Simulation summary

Q: What does r2SCAN+rVV10//rev-vdW-DF2 give for CH3 on Si-terminated NbSi2(10-12) (remark: the same calculation in rev-vdW-DF2 missed its lab check on binding energies)?
A: The Gibbs adsorption energy within the harmonic approximation at 200 °C and 10 Pa is -1.25 eV, the Gibbs adsorption energy within the harmonic approximation at 300 °C and 10 Pa is -1.00 eV and the Gibbs adsorption energy within the harmonic approximation at 400 °C and 10 Pa is -0.75 eV.

Q: What does r2SCAN meta-GGA give for a Zn atom (bonded to 4 O; 3.34 Å from the defect) at an O vacancy (charge +2; the missing O was bonded to 1 In and 2 Ga; nearest metals In at 2.0 Å, Ga at 2.6 Å, Ga at 2.7 Å, Zn at 3.1 Å and Zn at 3.3 Å) in amorphous mixed oxide of indium, gallium and zinc in the atomic proportions 2:1:1 (remark: not checked against measurements; a learned potential made the glass; without the cell's charged background, about 0.2 eV higher per unit of positive charge; with the core hole its sign may differ)?
A: The initial-state Zn 1s core-level binding energy shift relative to the Zn average in the defect-free film is 0.17 eV and the Zn 1s binding energy shift in the initial-state approximation, relative to the same atom without the defect is 0.09 eV.